DFT results

Compound & Space group & System & Functional & Remark & Result & measured \\
\hline
ZrSnO4 & Cmmm & - & PBE & - & calculated minimum vertical band gap 2.011 eV & - \\
Hg1 Y1 & Pm3̄m & - & rSCAN & doubtful: it includes the strain energy of another functional's geometry & heat of formation -0.60 eV atom⁻¹ & - \\
elpasolite-type Cs₂AgInF₆ & - & - & r2SCAN & - & cell volume per atom 18.6 Å³ per atom & - \\
gallium phosphide & - & - & MS2 & - & heat of formation -0.41 eV atom⁻¹ & formation enthalpy -102.5 kJ/mol (zincblende, 300 K) \\
Bi4 Sb2 Te9 & - & 2D slab & PBE & - & calculated minimum vertical band gap 1.050 eV & - \\
Ca3 Mn2 O7 & Cmcm & - & PBEsol & - & average electron effective mass 1.11 m_0 & - \\
GaAlAs2 & F-43m & - & GFN1-xTB (tight binding) & - & cell volume per atom 22.8 Å³ per atom & - \\
Mg1 Pt1 Y1 & P6̄2m & - & LAK & - & calculated electronic band gap 0.00 eV & - \\
Cd1 Te4 Zn3 & P3m1 & +2.4% biaxial strain in (0001), no Poisson relaxation & PBEsol & - & mean NN distance 2.681 Å; minimum distance from Zn to its nearest neighbors 2.653 Å; distance from zinc to the furthest atom in its first coordination sphere 2.704 Å & - \\
β-PtO2 & Pnnm & -2.4% biaxial strain in the (001) plane & PBE & - & distance from platinum to the furthest atom in its first coordination sphere 2.029 Å; ε_⊥ (normal to the (001) plane) 1.628 % & - \\
WPtSe4 & P3m1 & on the lattice of WSnSe4 & rev-vdW-DF2 & - & electronic density of states near the Fermi level (within about 0.2 eV) 0.202 states/eV per atom & - \\
Ge1 O8 Si1 Sn2 & I4̄ & - & HSE06@PBE & - & calculated minimum vertical band gap 3.415 eV & - \\
Al1 Ga1 In2 Se6 & P1 & - & mBJ & - & average electron effective mass 0.24 m_0 & - \\
Bi3PO7 & P-1 & - & PBE & - & ρ_calc 8.331 g/cm3; mean NN distance 1.927 Å; unit-cell edge length a 6.173 Å; lattice constant b 7.203 Å; c-axis length 7.445 Å; average nearest-neighbor distance at the 6-coordinate P site 1.772 Å & - \\
Sn3GeS2Se6 & P-3m1 & +0.8% biaxial strain in the (0001) plane & LDA & - & energy difference ΔE with respect to the unstrained lattice 0.983 meV per atom; half-trace of the in-plane stress tensor (compression negative) 0.837 GPa & - \\
Al1 Ge2 Sb1 Te5 & P3m1 & - & LDA & - & cell volume per atom 27.1 Å³ per atom & - \\
Nb1 Ta1 & Cmmm & [010], [001] shear strain component = +0.75% & PBEsol & - & wavenumber of the lowest-lying optical phonon at the Brillouin zone centre (negative if imaginary) 116.8 cm-1 & - \\
HfO2 & Pca21 & +0.8% uniaxial strain along [100] & PET-OMat-S (machine-learned potential) & - & wavenumber of the lowest-lying optical phonon at the Brillouin zone centre (negative if imaginary) 116.4 cm-1 & - \\
Ba2 Fe1 Mo1 Se6 & I4/m & - & r²SCAN+rVV10 & - & spin polarisation in the vicinity of the Fermi level 1.29 %; highest spin moment of any atom 3.143 μ_B & - \\
Ba2 Hf1 O6 Zr1 & P4/mmm & - & vdW-DF-cx & - & calculated minimum vertical band gap 3.434 eV & - \\
Hg1 In1 Pt1 & P3m1 & (0001) in-plane biaxial strain of -3.6% & PBEsol & - & cell volume per atom 21.2 Å³ per atom & - \\
Mo1 S4 Se4 W3 & Pm & uniaxial [010] strain of -1.5% & r²SCAN+rVV10 & - & calculated minimum vertical band gap 1.284 eV & - \\
Ba3SnTi2O9 & P4/mmm & - & HSE06 & - & calculated minimum vertical band gap 3.360 eV & - \\
Ge1 O4 Ti1 & P4̄2₁m & keeping the SnGeO₄ lattice & HSE06 & - & calculated minimum vertical band gap 2.875 eV & - \\